Computed values

wurtzite magnesium telluride (P6_3mc, no. 186), (11-20) face, 11.4 Å slab
functional: r2SCAN
computed bandgap: 3.31 eV
experimental value: bulk MgTe (β, wurtzite, P63mc): band gap = 3.49 eV (direct)

In2AlP3 (I-4m2), (100) surface, 8.1 Å film
functional: SevenNet-0 (machine-learned potential)
surface energy per unit area: 0.60 J/m^2

rhombohedral PdPtF6 (R-3, no. 148), (11-20) face, 10.5 Å slab
functional: PBE
remark: doubtful: the gap is so narrow that the bands may be crossed or inverted
computed bandgap: 0.07 eV

VWN2 (Imm2)
functional: r2SCAN
unit-cell parameter a: 2.813 angstrom
unit-cell edge length b: 5.489 angstrom
lattice constant c: 4.853 angstrom

3C-carborundum, (110) face, 10.8 Å thick hydrogen-passivated film
functional: PBEsol
distance between the slab's top and bottom atomic planes, not counting H: 9.238 angstrom
smallest separation between two non-hydrogen atoms: 1.871 angstrom

hexagonal Ti3Pb (P6_3/mmc, no. 194), (0001) face, 7.1 Å slab
functional: SevenNet-0 (machine-learned potential)
surface energy per unit area: 1.20 J/m^2

B11 TiAg (P4/nmm, no. 129), (110) face, 8.1 Å slab
functional: LDA
surface energy per unit area: 1.99 J/m^2

FePt, (110) film, about 8 Å thick, with Ni for the outermost Fe
functional: WC
N(E) within ~0.2 eV of E_F: 0.865 states/eV per atom
electron spin polarization in an energy window around E_F: -24.03 %
largest local spin magnetic moment μ_spin: 3.056 μ_B